- SnPt2MgSr(100) surface (I-4m2, tetragonal), 4.3 Å film: TM electron work function 3.19 eV
- TiZr2N(010) surface (Immm, orthorhombic), 6.1 Å film: vdW-DF-C09 electron work function 2.77 eV
- TcCaF6(001) surface (Fm-3m, cubic), 8.3 Å film: r²SCAN electron work function 5.63 eV
- AuPd2Si4(10-11) surface (R-3m, rhombohedral), 10.0 Å film: TM electron work function 4.86 eV
- Ti2HfC3(100) surface (I4/mmm, tetragonal), 9.4 Å film: HSEsol electron work function 3.63 eV
- Pd2SrSi2, (100)-oriented film, about 8 Å thick, with Pt for the outermost Pd: PBEsol electron work function 3.90 eV
- Ca2CuO2Cl2 (I4/mmm), (100) surface, 7.6 Å film: r²SCAN electron work function 5.10 eV
- CuNiSr2(11-20) surface (R3m, rhombohedral), 4.2 Å film: WC electron work function 2.02 eV
- Ag3CaSr2(11-20) surface (P-3m1, trigonal), 8.0 Å film: r2SCAN+D3(BJ) electron work function 2.63 eV
- Ti3WAl2C2 (P3m1), (11-20) surface, 6.0 Å film: HSE03 electron work function 3.46 eV
- Sc4Pt2Ag (R-3m), (10-11) surface, 3.9 Å film: PBEsol electron work function 2.62 eV
- IrBaAs2(001) surface (Cmcm, orthorhombic), 6.8 Å film: HSE06 electron work function 3.33 eV